Computed values

Si(OH)3-NH2 + HF reaction in water (Si–N bond breaking, silicon nitride cluster model), extra explicit waters: 3, etchant: 1 M, mechanism: associative; LC-ωPBE-D3(BJ)/SMD//B3LYP-D4 (remark: this method missed its lab check); free energy of the pre-reaction complex with respect to the isolated reactants at 25 °C 1.0 kJ mol⁻¹; ΔG‡(TS1) vs. separated reactants (Si–F formation, 25 °C) 11.3 kJ mol⁻¹; free energy of the adduct intermediate relative to the isolated reactants at 25 °C -43.4 kJ mol⁻¹; G(TS2) − G(separated reactants) for the Si–N bond-breaking step at 25 °C -20.0 kJ mol⁻¹; relative Gibbs energy of the post-reaction complex (25 °C, separated reactants as zero) -45.6 kJ mol⁻¹
one Au atom on a free-standing trigonal-prismatic (1H) WS2 monolayer missing one S atom from its upper face; r²SCAN+rVV10 (remark: not checked against measurements); Ea for penetration of the sheet from above, from the landing site 6.64 eV; activation energy for passing through the sheet from below, starting from the landing site 4.66 eV